Computed values

At the GW (G0W0 from PBE) level, marcasite iron disulphide shows a theoretical direct gap Eg,dir of 1.100 eV. According to DFT-LDA, Zr2Si in I4/mcm has a theoretical band-gap energy of 0.0 eV. As measured, it has a band gap of 0 eV (tetragonal, metallic, no gap). According to PBE0, α-rubidium tetrafluoroaluminate in #127 has a theoretical band-gap energy of 9.9 eV. At the MACE-MPA-0 (machine-learned potential) level, YGaAl2N4 in #47 (remark: without LO-TO splitting) shows a highest-frequency Γ mode without LO–TO splitting of 700 cm-1. At the WC level, Sc8AlBN10 in #166 (remark: doubtful: the gap is so narrow that the bands may be crossed or inverted) shows a theoretical band-gap energy of 0.0 eV. According to GGA-PBEsol, Co2Si-type dinickel germanide has an atomic volume of 12 Å3/atom. At the GGA-PBE level, Ni2GeSi in #4 shows a ΔEf of -0.3 eV per atom. According to r2SCAN meta-GGA, Hf2ZrO6 in #164 (at a pressure of 5 GPa) has a hole effective mass (harmonic mean over directions) of 0.708 mₑ. At the BLYP level, La2NiZnS6 in #148 shows an atomic volume of 22 Å3/atom. According to GGA-PBE, Sn3SiC4 in #215 (under biaxial strain of -2.4% in the (001) plane) has a static εr of 13. At the DFT-LDA level, Pb7GeO8 in #8 shows a ΔEf of -1.2 eV per atom. According to AM05+U, CuFeC2O6 in #148 (in the unit cell of MnFeC2O6) has a magnetization M of 0.5 μB/atom.